compound & space group & case & functional & remark & result \\
\hline
Li + Ca system (two neutral atoms in free space) & - & lowest electronic state found, relative to the separate atoms & scalar-relativistic ωB97M-V & not checked against measurements & interaction energy ΔE_int at 0.3 Å 672.6 eV; interaction energy ΔE_int at 0.35 Å 471.2 eV; interaction energy ΔE_int at 0.4 Å 338.8 eV; interaction energy ΔE_int at 0.45 Å 250.3 eV; interaction energy ΔE_int at 0.5 Å 190.2 eV; interaction energy ΔE_int at 0.6 Å 119.1 eV \\
4H-SiC(0001):H (1 H per top Si) & - & etch step (*C)3SiH + H2O(g) → (*C)2SiH(OH) + *CH (H2O breaking the Si-C back bond), 0.98 nm² cell & transition-state theory on HSE06-D3(BJ)//r2SCAN+rVV10 & r2SCAN+rVV10 missed its lab check on barriers; on the hexagonally stacked one of this polytype's two terraces & log₁₀[r(1 Torr, 25 °C)/s⁻¹] for reaction from the gas phase (r per free site) -35.3; log₁₀[r(1 Torr, 250 °C)/s⁻¹] for reaction from the gas phase (r per free site) -19.3; log₁₀[r(1 Torr, 600 °C)/s⁻¹] for reaction from the gas phase (r per free site) -10.7; log base 10 of the per-second reaction rate constant of the adsorbed species at 25 °C -29.5 \\
O-deficient, Al-doped monoclinic HfO2 (P21/c), 6.25% of cation sites holding Al and 1.56% of O sites empty for charge neutrality & - & clamped to the polar phase's (111) plane at -1% biaxial strain, in its own lowest orientation, one quasi-random Hf30Al2O63 cell & DFT-PBEsol & not checked against measurements; the monoclinic phase is strongly distorted & relative energy (polar Pca2_1 film = 0) -5.2 meV per formula unit \\
gas-phase dissociative electron attachment e⁻ + Si(OMe)3(OtBu) → Si(OMe)3⁻ + OtBu & - & - & ωB97M-V//ωB97X-D3(BJ) & not checked against measurements & thermodynamic energy threshold E_thr at 0 K 3.96 eV \\
a-InGaZnO4 (low density, 5.53 g/cc) & - & In atom (bonded to 5 O at 2.10 to 2.22 Å), defect-free, quenched sample 8 & LAK on r2SCAN geometries & such values missed their lab check, which had only other elements; a learned potential made the glass & ¹¹⁵In NQCC (C_Q) -147 MHz \\
TiZrPb2O6 & R3m, No. 160 & As_O, on the 9b site with 1 Zr + 1 Ti + 1 Pb neighbours at a mean 2.19 Å & DFT-HSE06 & a further charge may be stable; not checked against measurements & highest thermodynamically stable charge state 5 e; minimum stable charge state -1 e \\
fluorinated α-Al2O3(0001), with 10.2 F per nm² & - & ligand transfer F* + Hhfac → hfac* + HF, which hands hfac to a top Al atom (originally bonded to 2 O and 2 F), 1.37 nm² cell & ωB97M-V//r2SCAN+rVV10 & not checked against measurements; the starting site has a lower form & pre-reaction adsorption energy, negative for a bound state -1.28 eV; net reaction energy including product desorption, relative to the separated reactants -0.73 eV; energy of the adsorbed product state with respect to the separated reactants -0.98 eV; energy change on desorption of the gaseous product 0.25 eV \\
Na on Sn's site in free-standing monolayer 1T-SnS2 & - & - & dielectric-dependent range-separated hybrid r2SCAN & a further charge may be stable & q_max (stable charge states) 0.00 e; lowest stable charge state -2 e \\
amorphous In2O3 & - & O atom (neighbours In at 2.04 Å (which has 5 O), In at 2.07 Å (5 O), In at 2.16 Å (5 O); 2.89 Å from the defect) at an O vacancy (charge 0; the missing O was bonded to 4 In; nearest metals In at 1.6 Å, In at 2.1 Å, In at 2.1 Å and In at 2.7 Å), 1 eV broadening, energy scale calibrated to ZnO's measured peak & r2SCAN with a full core hole & such values missed their lab check; a learned potential made the glass; it may ionize in a larger cell & O K-edge XANES onset energy at σ = 0.25 Mb 531.04 eV; O K-edge XAS centroid (528–548 eV) 538.26 eV; O K-edge XAS peak position (1st of 3 peaks) 532.9 eV; energy of the 2nd of 3 maxima in the oxygen K-edge X-ray absorption spectrum 537.2 eV; O K-edge absorption peak energy (3rd of 3 peaks) 544.1 eV \\
bare TiN(100) surface & - & reaction [C4H9S]* + Hf(NMe2)4 → NMe2* + [C4H9S]Hf(NMe2)3 (Hf(NMe2)4 = tetrakis(dimethylamido)hafnium) at a full inhibitor layer of butanethiol (bound by BuSH → C4H9S* + ½ H2; 5.6 per nm²), 1.78 nm² cell, gas at 10 Pa & transition-state theory on r2SCAN+rVV10 & not checked against measurements; from a constrained structure, not a true saddle; its electronic state is in doubt; the final products' energy is unknown; the reference layer relaxed to a lower form; with estimated vibrations & log10 of the net rate per site in s⁻¹ at 150 °C, ignoring competing reactions -79.9; log10 of the net rate per site in s⁻¹ at 250 °C, ignoring competing reactions -66.1; log10 of the net rate per site in s⁻¹ at 350 °C, ignoring competing reactions -56.6 \\
amorphous Al2SiO5 network & - & reaction Si-O + NH3 → Si-NH2 + H-O of one molecule with one Si-O bond, at one 1.57 Å bond picked as typical, with the attacked Si bonded to 4 O, and the leaving O to 1 Si and 1 Al at an angle of 162° to the bond & transition-state theory on r2SCAN+rVV10 & not checked against measurements; a learned potential made the glass; other bonds change too; may be several orders of magnitude too high; the search is unsure in glasses with a metal; includes the molecule's move from another atom, where it may react more easily; the attacked bond doesn't fully break; no tunnelling or back reaction & base-10 logarithm of the unimolecular rate constant in s⁻¹ for reaction of the pre-reactive complex at 25 °C -50.0 \\
lone Ta adatom on a suspended h-BN sheet, one layer thick, with a tetravacancy of one N and its three neighbours, its 6 edge atoms replaced by O & - & at the transition state for passing through & r2SCAN+rVV10 & - & distance from the sheet's mid-plane 0.08 Å; electrons lost by Ta according to Bader charge analysis 0.44 e; Hirshfeld-partitioned spin magnetization on Ta 2.66 μ_B; total spin magnetic moment 3 μ_B; minimum Ta–O separation 2.20 Å; energy cost of deforming the sheet 0.19 eV \\
amorphous In-Ga-Zn-O (In:Ga:Zn = 4:2:3) & - & In atom (with a share of the trapped electrons; neighbours O at 2.12, 2.20, 2.21, 2.23 and 2.29 Å; nearest metal In at 2.81 Å; 2.09 Å from the defect) at an O vacancy (charge 0; the missing O was bonded to 3 In; nearest metals In at 1.5 Å, In at 2.1 Å, In at 2.5 Å, Zn at 2.8 Å and Zn at 3.3 Å) & HSE06 on r2SCAN geometries & such values missed their lab check, which had only other elements; a learned potential made the glass; the sign means little, as η is near 1 & ¹¹⁵In NQCC (C_Q) 87 MHz; quadrupolar asymmetry parameter η_Q 0.98 \\
amorphous HfO2 with 6.7 OH per nm² & - & reaction BuCCH → C6H9* + H* (by C-H scission; BuCCH = 1-hexyne), 1.19 nm² cell, gas at 10 Pa & transition-state theory on HSE06-D3(BJ)//r2SCAN+rVV10 & r2SCAN+rVV10 missed its lab check on sticking probabilities; one patch of a glass that a learned potential made; the product can fall back, so it assumes a further step that takes 1 s; with estimated vibrations & log10 of the net rate per site in s⁻¹ at 150 °C, ignoring competing reactions -11.1; log10 of the net rate per site in s⁻¹ at 250 °C, ignoring competing reactions -11.7; log10 of the net rate per site in s⁻¹ at 350 °C, ignoring competing reactions -12.2; log10 of the net rate per site in s⁻¹ at 450 °C, ignoring competing reactions -12.6 \\
H + Sb system (two neutral atoms in free space) & - & lowest electronic state found & scalar-relativistic r2SCAN & - & energy separation of the two lowest-lying electronic configurations found at an internuclear distance of 0.25 Å 0.64 eV; energy separation of the two lowest-lying electronic configurations found at an internuclear distance of 0.3 Å 0.83 eV; energy separation of the two lowest-lying electronic configurations found at an internuclear distance of 0.35 Å 0.90 eV; energy separation of the two lowest-lying electronic configurations found at an internuclear distance of 0.4 Å 0.90 eV; energy separation of the two lowest-lying electronic configurations found at an internuclear distance of 0.45 Å 0.89 eV; energy separation of the two lowest-lying electronic configurations found at an internuclear distance of 0.5 Å 0.91 eV \\
the gas-phase reaction TiCp(OMe)3 + H2O → Ti(OH)(OMe)3 + CpH & - & - & r2SCAN-D4//PBE0-D3(BJ) & not checked against measurements & enthalpy of reaction at 298 K 8.7 kJ mol⁻¹ \\
gaseous PbOF & - & name: fluorooxolead & ωB97X-D3(BJ) & - & lead–oxygen distance 2.103 Å; lead–fluorine distance 2.040 Å; angle subtended at Pb by F and O 94 deg \\
amorphous In-Ga-Zn-O (In:Ga:Zn = 1:4:1) & - & O atom (bonded to 1 In, 2 Ga and 1 Zn at 1.86 to 2.33 Å), defect-free, quenched sample 1 & LAK on r2SCAN geometries & such values missed their lab check; a learned potential made the glass & ¹⁷O C_Q -3.24 MHz \\
amorphous TiO2 with 4.1 OH per nm² & - & reaction O-H* + Ru(tmm)(CO)3 → O-Ru(CO)3(tmm·H)* (Ru(tmm)(CO)3 = tricarbonyl(trimethylenemethane)ruthenium) at a full inhibitor layer of trimethoxy(propyl)silane (bound by Si(nPr)(OMe)3 + H* → SiC5H13O2* + CH4O; 2.0 per nm²), less one molecule per cell,, 1.46 nm² cell & rev-vdW-DF2//r2SCAN+rVV10 & not checked against measurements; one patch of a glass that a learned potential made & apparent barrier (transition state vs. separated reactants) 0.54 eV; activation barrier relative to the adsorbed state 1.22 eV; shift of the transition-state energy by the inhibitor, inhibited less uninhibited surface, each at its best site 0.19 eV; adsorbed-product state energy with respect to the isolated reactants -0.60 eV \\
amorphous In-Ga-Zn oxide (In:Ga:Zn = 10:1:1) & - & In atom (bonded to 5 O at 2.09 to 2.25 Å), defect-free, quenched sample 4 & LAK on r2SCAN geometries & such values missed their lab check, which had only other elements; a learned potential made the glass & ¹¹⁵In NQCC (C_Q) 341 MHz \\
hydroxylated rutile SnO2(110), with 4.7 terminal OH and 4.7 bridging OH per nm², after adsorbing 6.2 HF per nm² & - & removal of one surface atom as H2O(g), 1.29 nm² cell & RPBE//r2SCAN+rVV10 & not checked against measurements; an upper bound; sensitive to the slab's thickness & energy cost of removal at the easiest site found, with any ligands abstracted from the surface 0.43 eV \\
O-deficient, Ba-doped monoclinic HfO2 (P21/c), 3.12% of cation sites holding Ba and 1.56% of O sites empty for charge neutrality & - & clamped to the polar phase's (001) plane at +3% biaxial strain, in its own lowest orientation, one quasi-random Hf31BaO63 cell & HSE06 on r2SCAN+rVV10 geometries & not checked against measurements & relative energy (polar Pca2_1 film = 0) -100.4 meV per formula unit \\
[GeCl(H2O)2]⁺(aq) & - & trigonal pyramidal, singlet & ωB97M-V/SMD//B3LYP-D4 with 12 explicit outer waters & - & total IAO charge of the explicit outer hydration shell 0.45 e \\
a-In-Zn-O (cation ratio In:Zn = 1:1) & - & In atom (neighbours O at 2.14, 2.15, 2.21, 2.24, 2.28 and 2.31 Å; nearest metal Zn at 3.14 Å; 2.59 Å from the defect) at interstitial H (charge +1; as a hydroxyl; nearest metals Zn at 2.5 Å, In at 2.6 Å, In at 2.6 Å, Zn at 2.6 Å and Zn at 2.9 Å) & LAK on r2SCAN geometries & such values missed their lab check, which had only other elements; a learned potential made the glass; includes a lasting rearrangement of the glass; the sign means little, as η is near 1 & ¹¹⁵In NQCC (C_Q) 172 MHz; quadrupolar asymmetry parameter η_Q 0.92 \\
unsupported 8-cation-layer ZrO2 (110) slab cleaved from the monoclinic P21/c phase & - & with 3 × (O replaced by 2 F) on each face per 39 Å² cell & one-shot HSE06 on r2SCAN+rVV10 orbitals and geometries & not checked against measurements; the k-mesh can miss a band edge & electron affinity from the bulk CBM, averaged over both surfaces 5.14 eV \\
silicon-rich amorphous SiN:H network in which H makes up 13% of the atoms (Si52N56H16 cell) & - & one H2O molecule, at one cell's lowest site, centred 2.32 Å from the nearest atom of the undisturbed glass, closest contact H to N 1.83 Å & rev-vdW-DF2 on r2SCAN+rVV10 geometries & not checked against measurements; the glass is a bond-switching model; for the intact gas, which may also react with the glass & solution energy (relative to the free gas, negative if bound) -0.54 eV \\
amorphous Ga2O3 & - & Ga atom (bonded to 5 O; to 4 O without the defect; 2.56 Å from the defect) at interstitial H (charge -1; as a hydroxyl; nearest metals Ga at 2.6 Å, Ga at 2.6 Å, Ga at 2.8 Å, Ga at 2.9 Å and Ga at 3.1 Å) & LAK on r2SCAN geometries & such values missed their lab check; a learned potential made the glass; metals trap two of the electrons, and in HSE06 such forms are almost never as stable as charge +1; includes a lasting rearrangement of the glass & ⁷¹Ga C_Q -16.6 MHz \\
O-precovered Rh(111) (11.9 × 10¹⁴ O cm⁻²): O2* → 2 O* & - & 1.01 nm² cell & harmonic transition-state theory on rev-vdW-DF2 & this method missed its lab check on clean surfaces' barriers; any barrier to entering the layer is left out & decadic logarithm of the reactive sticking coefficient at 300 °C in the absence of blocking by the layer -4.6 \\
polar orthorhombic (Pca21) ZrO2 with Sc on 6.25% of the cation sites and compensating vacancies on 1.56% of the O sites & - & clamped to the polar phase's (111) plane at -2% biaxial strain, in its own lowest orientation, one quasi-random Zr30Sc2O63 cell & DFT (LDA) & not checked against measurements & relative energy (polar Pca2_1 film = 0) -1.0 meV per formula unit \\
a-Si3N4 with 4.3 NH2/nm² and 4.3 NH/nm² & - & bis(2,4-dimethylpentadienyl)ruthenium adsorbed on a full inhibitor layer of acetylacetone (enol) (bound by Hacac + NH2* → C5H7O2* + NH3; 3.4 per nm²), less one molecule per cell,, 1.16 nm² cell & r2SCAN+rVV10 & not checked against measurements; one patch of a glass that a learned potential made; the slab has a lower form & non-dissociative adsorption energy (negative if bound) -0.86 eV \\
AlF3 in amorphous form & - & reaction Al(acac)* + F* + Hacac(g) → Al(acac)2* + HF(g) at a top Al atom (originally bonded to 5 F), 1.39 nm² cell & r2SCAN+rVV10 & not checked against measurements; crowded by its periodic images; one site of one small amorphous model & ΔE of ligand uptake -0.58 eV \\
gaseous InCl3(AsH3) & - & name: (arsine)trichloroindium & ωB97M-V//ωB97X-D3(BJ) & - & Cl 3p character of the orbital vacated on vertical ionization 62 %; As 4p character of the orbital vacated on vertical ionization 26 %; As 4s character of the orbital vacated on vertical ionization 6 %; H 1s character of the orbital vacated on vertical ionization 4 %; hole-orbital RMS radius (vertical ionisation) 2.6 Å \\